Computed values

Y₆Ge₂TeSe₃ (space group #5)
functional: PBEsol
formation energy: -1.57 eV/atom

KAgTe (space group #194)
functional: LAK
formation energy: -0.78 eV/atom

ScGaN₂ (space group #10)
functional: PET-OMat-S (machine-learned potential)
formation energy: -0.96 eV/atom

Hf₂TaNb₃C₄ (space group #5)
functional: PET-OMAD-S (machine-learned potential)
formation energy: -0.75 eV/atom

CuAl₂Se₃Br (space group #8)
functional: SevenNet-0 (machine-learned potential)
formation energy: -0.81 eV/atom

Y2SnMoO8 (space group I-4)
functional: r2SCAN
formation energy: -2.86 eV/atom

Cu₂MnSnSSe₃ (space group #8)
functional: r2SCAN
formation energy: -0.53 eV/atom

Pt2Se3Te (space group P3m1)
functional: BEEF-vdW
formation energy: -0.33 eV/atom

Ga3AlNSb3 (space group Pmm2)
functional: HSE06
formation energy: 0.05 eV/atom

Cs3KAuCl3 (space group P4/mmm)
functional: LDA
formation energy: -1.60 eV/atom

Li₂HgSiSe₄ (space group #121)
functional: PET-OMAD-S (machine-learned potential)
formation energy: -0.71 eV/atom

Li2MgZnSb2 (space group P-4m2)
functional: HSE06
formation energy: -0.56 eV/atom

Pt₃S₅O (space group #146)
functional: rVV10
formation energy: -0.47 eV/atom

AgInS₂ (space group #160)
functional: PBEsol
formation energy: -0.36 eV/atom

Zr₄InGa (space group #97)
functional: HSE06
remark: doubtful: it includes the strain energy of another functional's geometry
formation energy: -0.35 eV/atom

LaCu₄In (space group #216)
functional: LAK
remark: doubtful: it includes the strain energy of another functional's geometry
formation energy: -0.20 eV/atom

Ru₃Co₂Al₅ (space group #123)
functional: PBEsol
formation energy: -0.61 eV/atom

Sr2Au3Ga (space group Pmm2)
functional: HSE06
formation energy: -0.67 eV/atom

CaMgZn₂Ga (space group #119)
functional: PBEsol
formation energy: -0.26 eV/atom

Ag2GaBS4 (space group I-4)
functional: PET-OMat-S (machine-learned potential)
formation energy: -0.38 eV/atom

LaYS3 (space group Cmcm)
functional: PBEsol
formation energy: -2.21 eV/atom

AlNiF6 (space group R-3)
functional: HSE06
formation energy: -2.81 eV/atom

W₃Ru (space group #71)
functional: PBEsol
formation energy: 0.16 eV/atom

SrCaAlNbO6 (space group F-43m)
functional: vdW-DF-cx
formation energy: -3.29 eV/atom

Sn₂AsTe (space group #166)
functional: RPA@r²SCAN
remark: doubtful: it includes the strain energy of another functional's geometry
formation energy: -0.12 eV/atom

Ti₄WIr₃ (space group #139)
functional: LDA
remark: doubtful: it includes the strain energy of another functional's geometry
formation energy: -0.76 eV/atom

Nb₂TiMo₄ (space group #160)
functional: SevenNet-l3i5 (machine-learned potential)
formation energy: -0.12 eV/atom

PtNiSe4 (space group C2/m)
functional: r²SCAN+D3(BJ)
formation energy: -0.38 eV/atom

WZrSi₂ (space group #44)
functional: SevenNet-l3i5 (machine-learned potential)
formation energy: -0.32 eV/atom

Y₂CuSn (space group #123)
functional: PBEsol
formation energy: -0.45 eV/atom

LiThNS (space group #166)
functional: optB88-vdW
formation energy: -1.99 eV/atom

Ga₄BP₅ (space group #119)
functional: LDA
remark: doubtful: it includes the strain energy of another functional's geometry
formation energy: -0.28 eV/atom